Computed values

| Compound | System | Theory | Remark | Residual outward E$_{k}$ of escaped F (est., E$_{recoil}$ = 7.875 eV) [eV] |
|---|---|---|---|---|
| clean Mo(110) surface after addition of 3.6 F/nm² | recoil ejection of F from the surface, PKA: outermost F with 3 F–Mo bonds to the surface, direction: outward normal, cell: 0.84 nm², temperature: 0 K | r²SCAN molecular dynamics | not checked against measurements | 2.39 |